Calculated properties

elementary step ZrBr2* → ZrBr* + Br* on the Si-terminated ZrSi2(021) surface, axes c < a < b by RPBE//rev-vdW-DF2 (remark: this method puts whole depositions too far uphill) => reaction energy relative to isolated adsorbed species, without coadsorbate interactions 0.00 eV
the reaction CH3CH2OH* + O* → CH3CH2O* + OH* on Mo(110) precovered with 10.7 O per nm², 1.12 nm² cell by optB88-vdW//rev-vdW-DF2 (remark: not checked against measurements; the layer has a lower arrangement that the search missed) => reaction energy relative to isolated adsorbed species, without coadsorbate interactions -0.69 eV